DFT results

| Crystal | System | Functional | Remark | Result |
|---|---|---|---|---|
| wurtzite AlN with Mg on 16.7% of the cation sites and Zr on 16.7% of the cation sites | (0001) film at +1% biaxial strain, one quasi-random Al32Mg8Zr8N48 cell, single domain | PBEsol | the same calculation in r2SCAN+rVV10 missed its lab check | clamped-film piezoelectric coefficient d33,f along the film normal 15.62 pm/V |
| hydrogenated silicon nitride glass (SiN:H, H atomic fraction 20%) represented by Si44N62H26 | one H2 molecule | rev-vdW-DF2 on r²SCAN+rVV10 geometries | not checked against measurements; the glass is a bond-switching model | median lowest-site insertion energy E_ins (5 cells, free-gas reference, negative = bound) -0.06 eV |
| amorphous Al2O3 with 7.2 F per nm² | surface Al atom (bonded to F and 3 O; 1.6 Å below the adsorbate-free surface's top heavy atom) beside intact adsorbed H2S, coverage 0.90 per nm² | r²SCAN ΔSCF on r²SCAN+rVV10 geometries | its lab check passed, but had no case like this; one small patch, and a learned potential made the glass; the surface is metastable, as it has a lower form; a bond of the surface opens | XPS chemical shift of Al 2p3/2 from the substrate component -0.14 eV; initial-state contribution to the Al 2p3/2 core-level shift relative to the substrate peak -0.59 eV; final-state contribution to the Al 2p3/2 core-level shift relative to the substrate peak 0.45 eV |
| complexation equilibrium [Sr(H2O)9]²⁺ + C2H6O7P2²⁻ ⇌ [Sr(C2H6O7P2)(H2O)5] + 4 H2O in water | ligand, in any protonation state: 1-hydroxyethane-1,1-diphosphonate | ωB97M-V/SMD//B3LYP-D4 with no outer waters | this method missed its lab check; the method's mean absolute error on like measurements is 8.1 log units | base-10 logarithm of the binding constant K at 25 °C 11.1; standard reaction Gibbs energy at 25 °C -63.2 kJ/mol |